Computed values

Formula & Symmetry & Theory & Formation energy [eV per atom] \\
\hline
Ga$_2$TaBiO$_8$ & #65 & SevenNet-l3i5 (machine-learned potential) & -1.8 \\
WTiZrSnS$_8$ & #2 & SG4 & -0.9 \\
BaMgCu$_2$V$_2$O$_8$ & #147 & DFT-LDA & -2.5 \\
Hg2B & P-3m1 & GGA-PBEsol & 0.4 \\